Simulation summary

- monoclinic In₂Ge₂O₇ (110) with a fcc Pd (110) overlayer: r²SCAN+rVV10 with HSE06 band edges (remark: this method failed a lab check: a barrier's change between two metals on one substrate) electron barrier 0.583 eV, hole barrier 3.29 eV
- tetragonal CuBSe₂ (101) with an orthorhombic CoGe₂ (111) overlayer: r²SCAN+rVV10 with HSE06 band edges (remark: this method failed a lab check: a barrier's change between two metals on one substrate) electron barrier 1.73 eV, hole barrier 0.617 eV